Simulation summary

- CuAl2 (I4/mcm), free-standing 1.1 nm thick (100) film, 11 atomic layers, both faces Al-terminated and cut 1.09 Å above the next Al layer, with 3.5 F atoms/nm² adsorbed in an ordered layer on the top face: PBEsol on rescaled r2SCAN geometries (remark: not checked against measurements; partly reconstructed from the ideal cut) E_ads per F atom (vs. ½ F2, negative = exothermic, ZPE excluded) -4.38 eV